Simulation summary

1. Ag2S3(131) slab (Fdd2): r²SCAN+rVV10 surface energy 0.39 J/m²
2. CuGaGeSiAs2P2 (P1), (011) surface: r2SCAN meta-GGA (remark: may be polar) surface energy 0.90 J/m²
3. TaZn3(221) slab (Pm-3m): r2SCAN meta-GGA surface energy 2.30 J/m²
4. InGaSb2 (I-42d), (110) surface: r²SCAN+rVV10 surface energy 0.61 J/m²
5. CsIn2Sb2(001) slab (Immm): r²SCAN+rVV10 surface energy 0.25 J/m²
6. Sn3P4(111) slab (P-43m): r2SCAN meta-GGA (remark: may be polar) surface energy 0.63 J/m²
7. B2 FeCo(210) slab (Pm-3m): r2SCAN meta-GGA surface energy 2.92 J/m²
8. CsBaAsSe4 (Pnma), (010) surface: r²SCAN+rVV10 surface energy 0.31 J/m²
9. Y4Al4O11(010) slab (P1): r2SCAN meta-GGA surface energy 1.59 J/m²
10. Ba3Mg2As2F4(105) slab (I4/mmm): r2SCAN meta-GGA surface energy 0.50 J/m²
11. Li2ZnAl2(CN2)5(010) slab (C222_1): r2SCAN meta-GGA surface energy 0.66 J/m²
12. BaZn3GeN4(100) slab (Cm): r2SCAN meta-GGA (remark: may be polar) surface energy 0.93 J/m²
13. In4As3Te (I-42m), (114) surface: r²SCAN+rVV10 surface energy 0.48 J/m²
14. TaWSi4(203) slab (P4/nmm): r2SCAN meta-GGA surface energy 2.38 J/m²
15. Ba2C6F3(0001) slab (P-3m1): r2SCAN meta-GGA surface energy 0.38 J/m²
16. Ca2Cu9Zn8(21-31) slab (R-3m): r2SCAN meta-GGA surface energy 1.29 J/m²